Compound; Space group; Functional; Density [g/cm^3]; Formation energy ΔEcp relative to the most competing phases [meV per atom]; Atomisation energy per atom [eV per atom]
LiNbO3-type ZnSnO3; R3c; r2SCAN+rVV10; 6.91; 23; 4.55